DFT results

r2SCAN+U+rVV10 run on orthorhombic Tl2CoCl4 (space group Pnma, no. 62) finished: formation enthalpy = -1.11 eV atom⁻¹
r2SCAN run on hexagonal TaNi3 (space group P63/mmc, no. 194) finished: total magnetic moment per atom = 0.00 μ_B/atom
r2SCAN+rVV10 run on tetragonal Li3Fe5S8 (space group P-42m, no. 111) finished: ρ_calc = 3.00 g/cc, E_coh = 4.14 eV atom⁻¹
r2SCAN run on cubic LuIr2In (space group Fm-3m, no. 225) finished: ρ_calc = 16.00 g/cc, E_coh = 5.90 eV atom⁻¹, density of states at the Fermi level = 0.13 per eV per atom
HSEsol run on monoclinic Li2CdSiS4 (space group Pc, no. 7) finished: formation enthalpy = -1.10 eV atom⁻¹
r2SCAN+rVV10 run on monoclinic SrCd2TeO6 (space group P21, no. 4) finished: formation enthalpy = -1.79 eV atom⁻¹
HSE06 run on orthorhombic Tl2HgO2 (space group Pbam, no. 55) finished: calculated Eg (direct) = 1.21 eV
PBE run on tetragonal Zr2Nb5Ga (space group P4/mmm, no. 123) finished: modulus of elasticity in shear = 25 GPa, tensile modulus = 71 GPa